Computed values

According to DFT-r2SCAN, an O atom (bonded to 2 Ga and 2 Zn; 2.92 Å from the defect) at an O vacancy holding one H (charge +1; as H on metal; the missing O was bonded to 1 Ga and 2 Zn; nearest metals Ga at 1.7 Å, Zn at 1.9 Å, Zn at 3.3 Å, Zn at 3.3 Å and Ga at 3.3 Å) in Ga-Zn-O in the amorphous phase (Ga:Zn at. ratio 1:2) (remark: not checked against measurements; a learned potential made the glass; without the cell's charged background, about 0.2 eV higher per unit of positive charge; with the core hole its sign may differ) has an initial-state ΔBE(O 1s) vs. the O mean in the defect-free film of 0.17 eV and an O 1s BE shift (initial state only, same atom, defective minus pristine) of 0.12 eV.
According to DFT-r2SCAN, an O atom (neighbours Ga at 1.81 Å (which has 4 O), Ga at 1.89 Å (5 O), Ga at 1.94 Å (5 O)) in amorphous Ga2O3 (defect-free, quenched sample 5) (remark: not checked against measurements; a learned potential made the glass) has an initial-state ΔBE(O 1s) vs. the O mean in the defect-free film of -0.73 eV.
According to DFT-r2SCAN, an O atom (bonded to 1 In, 1 Ga and 1 Zn; 3.23 Å from the defect) at interstitial H (charge +1; as a hydroxyl; nearest metals Ga at 2.4 Å, Ga at 2.8 Å, Ga at 2.8 Å, Zn at 2.8 Å and Ga at 2.9 Å) in amorphous 1:2:1 indium-gallium-zinc oxide (remark: not checked against measurements; a learned potential made the glass; includes a lasting rearrangement of the glass; without the cell's charged background, about 0.2 eV higher per unit of positive charge; with the core hole its sign may differ) has an initial-state ΔBE(O 1s) vs. the O mean in the defect-free film of 0.35 eV and an O 1s BE shift (initial state only, same atom, defective minus pristine) of -0.01 eV.
At the DFT-r2SCAN level, an O atom (bonded to 4 Zn; 3.27 Å from the defect) at interstitial H (charge -1; as a hydroxyl; nearest metals Zn at 2.4 Å, Zn at 2.5 Å, Zn at 2.5 Å, Zn at 2.5 Å and In at 3.1 Å) in In-Zn-O in the amorphous phase (In:Zn at. ratio 1:2) (remark: not checked against measurements; a learned potential made the glass; it may ionize in a larger cell; metals trap two of the electrons, and in HSE06 such forms are almost never as stable as charge +1; includes a lasting rearrangement of the glass; without the cell's charged background, about 0.2 eV higher per unit of positive charge; with the core hole its sign may differ) shows an initial-state ΔBE(O 1s) vs. the O mean in the defect-free film of 0.33 eV and an O 1s BE shift (initial state only, same atom, defective minus pristine) of 0.26 eV.